Computed values

HfTaGaC in No. 164, (11-20) slab, t_film = 7.9 Å | HSE12s | calculated electronic band gap 0.00 eV
Ir4Sb3AsTe4 in No. 1 | HSE | mixing energy relative to IrAsTe and IrSbTe in the Pca21 structure 18.95 meV/atom
TaNb5As2P4 in No. 8 | r2SCAN+SOC | electronic density of states near the Fermi level (within about 0.4 eV) 0.219 states/eV per atom
TeSeF in No. 2, Bi_Se, 1-in-12 replacement | HSE06+D3(BJ) | calculated energy gap between occupied and unoccupied states 0.000 eV
AlFeNi2C in No. 123 | GGA-PBEsol | electronic density of states near the Fermi level (within about 0.4 eV) 0.542 states/eV per atom | near-EF spin polarization 11.73 % | Voigt–Reuss–Hill shear modulus 96.82 GPa | Hill-averaged Young's modulus 252.8 GPa | C11 428.8 GPa | C12 132.7 GPa
HfMoN2 in No. 187 | DFT-LDA (remark: doubtful: it includes the strain energy of another functional's geometry) | formation energy -1.30 eV atom⁻¹
AuSn3Sb in P21/c | BEEF-vdW (remark: doubtful: it includes the strain energy of another functional's geometry) | formation energy 0.04 eV atom⁻¹
LiAgF2 in No. 123 | r²SCAN | mixing energy relative to LiF and AgF in the Fm-3m structure 225.3 meV/atom